First-principles data

- Cl-covered Mo(110) (5.4 Cl atoms per nm² on the terrace), etch step *MoCl2 + *Cl → MoCl3(g) (the Mo is an adatom, and takes Cl from the terrace), 1.12 nm² cell: r2SCAN+rVV10 (remark: a structure isn't fully relaxed) Bader charge of the reacting Cl atom at the transition state -0.60 e